Computed values

At the BEEF-vdW level, neutral $\mathrm{O_{i}}$ in Sr$_2$CaIn$_2$As$_4$ (P$\bar{1}$) (36-atom cell, chemical potentials of the pure elements) (remark: doubtful: it includes the strain energy of another functional's geometry) shows a formation energy of -2.11 eV.